{"formula": "VNb2Hf2N5", "sg": "P3m1", "xc": "DFT (LDA)", "calculated band gap [eV]": 0.00}
{"formula": "HgBe3S2Se2", "sg": "Fmm2", "xc": "B3PW91", "calculated band gap [eV]": 3.17}
{"formula": "AlW", "sg": "Fd-3m", "xc": "r2SCAN+D3(BJ)-ATM", "calculated band gap [eV]": 0.00}
{"formula": "KGeO6I", "sg": "P312", "xc": "DFT-HSE06", "calculated band gap [eV]": 4.79}